Crystal  Space group  Case  Theory  Mean radial shift ⟨Δr⟩ of the defect's first neighbours (negative if inward) [Å]  Maximum change in position of a host atom [Å]
RbH4VO2F4  #15  neutral vacancy on the O sublattice, 24-atom simulation cell  r²SCAN  -0.583  0.678
Ta3Pd  #223  neutral vacancy on the Pd sublattice, 32-atom simulation cell  r²SCAN  -0.050  0.060
ordered In0.25Ga0.75Se  #25  neutral vacancy on the In sublattice, 32-atom simulation cell  rVV10  -0.425  1.197
Ti3InN2  #194  neutral vacancy on the Ti sublattice (6-fold site), 48-atom simulation cell  r²SCAN  0.073  0.091
ordered Zr0.625Ti0.375N  #10  neutral vacancy on the Ti sublattice (site 3 of 3), 32-atom simulation cell  r²SCAN  0.109  0.109
In4Ga2Se5S  #156  neutral Ga on the In site (site 1 of 4), 36-atom simulation cell  r2SCAN+D3(BJ)  -0.165  0.170
Hf2TiSnS8  #156  neutral Sn on the S site (site 8 of 8), 36-atom simulation cell  r2SCAN+D3(BJ)  0.040  0.217
HfV3C4  #166  neutral Hf on the vanadium site (site 2 of 2), 32-atom simulation cell  r²SCAN  0.086  0.086
MgTaPd6  #123  neutral vacancy on the Pd sublattice (next to 4 Mg and 8 Pd), 32-atom simulation cell  r²SCAN  -0.014  0.036
Sc5Sn2Sb  #140  neutral Sb on the Sc site (14-fold site), 32-atom simulation cell  r²SCAN  0.008  0.275
YCo4Ga8  #139  neutral vacancy on the Ga sublattice (14-fold site), 26-atom simulation cell  r²SCAN  -0.023  0.526
RbKNaSb  F-43m  neutral Na vacancy, 32-atom cell  r²SCAN  -0.246  0.598
BaSrHgSn  #216  neutral vacancy on the Hg sublattice, 32-atom simulation cell  r²SCAN  0.014  0.033
Sc4Pt2AgZn  #166  neutral Sc on the Pt site, 32-atom simulation cell  r²SCAN  0.142  0.211
SmCoSi3  #42  neutral Co on the Sm site, 30-atom simulation cell  GGA-PBEsol  -0.015  0.185
Pt5Pd7  #8  neutral vacancy on the Pt sublattice (site 1 of 5), 36-atom simulation cell  r²SCAN  -0.062  0.105